DFT results

- Co2IrTi (space group P4/mmm), on the lattice of TiIrPt2: DFT (PBEsol) net moment 0.6 μB per atom
- MoNbW8 (space group P-1), -4.5% biaxial strain in the (001) plane, other dimensions held: HSE12s+SOC energy relative to the unstrained cell 163.0 meV/atom, mean in-plane stress, positive in tension -40.37 GPa